Calculations on CdHgSeTe3Zn2 (Cm, monoclinic) with HSE06 hybrid DFT (remark: doubtful: it includes the strain energy of another functional's geometry) yield a ΔE_mix vs. R3m CdHg3SeTe3 and R3m CdZn3SeTe3 of 3.153 meV/atom.